DFT results

Formula & Space group & System & Functional & Remark & Heat of solution of Pt from bulk platinum [eV] \\
\hline
Ta$_2$N & P$\bar{3}$1m & $\mathrm{Pt_{i}}$ & DFT (r2SCAN) & not checked against measurements & 5.53 \\